Simulation summary

crystal	symmetry	system	functional	remark	reflectance (589 nm) [%]	n(589 nm)	absorption index k at 589 nm	n(193 nm)	absorption index k at 193 nm
quaternary Heusler MnFeCoGa	F-43m, no. 216	1 + 1 superlattice	MS-PBEl	doubtful	55.21	4.758	3.056	1.836	1.746
mohite (Cu2SnS3)	-	-	PBEsol	-	26.93	2.684	1.059	2.289	1.802